First-principles data

r²SCAN predicts that cubic AgCo3C [Pm-3m, no. 221] has a density of electronic states g(E) within roughly 0.2 eV on either side of the Fermi level of 0.398 states/eV per atom, a spin polarisation of the electronic states near the Fermi level of -31.70 % and a largest local magnetic moment (spin contribution) of 1.698 Bohr magnetons.
WC predicts that A15 V3Ge [Pm-3n] (-1.5% uniaxial strain along [001]) has a density of electronic states g(E) within roughly 0.2 eV on either side of the Fermi level of 1.468 states/eV per atom.
optPBE-vdW gives orthorhombic Y3CdN [Pmmm, no. 47] a density of electronic states g(E) within roughly 0.2 eV on either side of the Fermi level of 0.749 states/eV per atom.
LDA predicts that orthorhombic AuAs [Cmcm, no. 63] has a density of electronic states g(E) within roughly 0.2 eV on either side of the Fermi level of 0.365 states/eV per atom and an average Fermi velocity of 6.434 10⁵ m/s.
PBEsol gives Heusler SnPd2Hf (-0.8% biaxial strain in the (001) plane) a density of electronic states g(E) within roughly 0.2 eV on either side of the Fermi level of 0.402 states/eV per atom, an average Fermi velocity of 5.211 10⁵ m/s, a strain energy of -0.313 meV/atom and an average in-plane stress (σ_xx + σ_yy)/2 (tensile > 0) of 0.295 GPa.
WC gives tetragonal AlNi2Nb [P4/mmm, no. 123] (on the lattice of NbPd2Al) a density of electronic states g(E) within roughly 0.2 eV on either side of the Fermi level of 0.870 states/eV per atom and an average Fermi velocity of 3.527 10⁵ m/s.
PBEsol gives tetragonal In2AuCu [P4/mmm, no. 123] (at 10 GPa) a density of electronic states g(E) within roughly 0.2 eV on either side of the Fermi level of 0.283 states/eV per atom.
PBEsol predicts that rhombohedral RhKF6 [R-3, no. 148] (at 5 GPa) has a density of electronic states g(E) within roughly 0.2 eV on either side of the Fermi level of 0.733 states/eV per atom, a spin polarisation of the electronic states near the Fermi level of -99.86 % and a largest local magnetic moment (spin contribution) of 1.004 Bohr magnetons.
MS-PBEl predicts that orthorhombic AuIrMoV [Pmmm, no. 47] has a density of electronic states g(E) within roughly 0.2 eV on either side of the Fermi level of 0.625 states/eV per atom and an average Fermi velocity of 4.188 10⁵ m/s.
HSE06 gives C40 TaGe2 (at 10 GPa) a density of electronic states g(E) within roughly 0.2 eV on either side of the Fermi level of 0.302 states/eV per atom.
mBEEF predicts that CoAgSn4 [P4/mmm] has a density of electronic states g(E) within roughly 0.2 eV on either side of the Fermi level of 0.475 states/eV per atom.
PBEsol+SOC predicts that tetragonal Cu2PtMn [I4/mmm, no. 139] has a density of electronic states g(E) within roughly 0.2 eV on either side of the Fermi level of 0.427 states/eV per atom, a largest local magnetic moment (spin contribution) of 3.645 Bohr magnetons and a maximum absolute site-resolved orbital moment m_orb of 0.015 Bohr magnetons.
HISS gives trigonal Ni2LaZnAs2 [P-3m1, no. 164] a density of electronic states g(E) within roughly 0.2 eV on either side of the Fermi level of 0.389 states/eV per atom.
SOGGA gives tetragonal BiSn2Ca [P4/mmm, no. 123] a density of electronic states g(E) within roughly 0.2 eV on either side of the Fermi level of 0.525 states/eV per atom.
PBEsol predicts that tetragonal Zr3Mg [I4/mmm, no. 139] (-1.5% biaxial strain in the (001) plane) (remark: doubtful: the average over energy may be far from the value at the Fermi level itself, and can even change the other way) has a density of electronic states g(E) within roughly 0.2 eV on either side of the Fermi level of 0.761 states/eV per atom.
HSE06 gives orthorhombic AgAu3 [Pmm2, no. 25] (at 3 GPa) a density of electronic states g(E) within roughly 0.2 eV on either side of the Fermi level of 0.263 states/eV per atom and an average Fermi velocity of 13.32 10⁵ m/s.